DFT results

crystal; system; theory; remark; result
InGaZnO4 in the amorphous state; "Ga atom (bonded to 5 O; 3.88 Å from the defect) at an O vacancy (charge 0; the missing O was bonded to 1 In and 3 Zn; nearest metals In at 1.6 Å, Zn at 1.8 Å, Zn at 2.2 Å, Zn at 2.6 Å and In at 3.2 Å)"; LAK on r2SCAN geometries; "such values missed their lab check; a learned potential made the glass; the sign means little, as η is near 1"; ⁷¹Ga quadrupole coupling constant (C_Q) 16.1 MHz
alpha-cristobalite SiO2 (101) surface carrying 4.9 × 10¹⁴ single silanols/cm²; "gain peak (mostly the O-H stretch of weakly hydrogen-bonded OH bonded to Si; the higher in wavenumber of 2 such) in the infrared difference spectrum (after less before, reacting groups only, field normal to the surface, 20 cm-1 line width) of the step O-H* + SiMe3Cl → O-SiMe2Cl* + CH4, 1.6 nm² per periodic cell"; r2SCAN+rVV10; "such values missed their lab check in r2SCAN+rVV10; the product may have lower forms"; wave number (harmonic) 3749 cm-1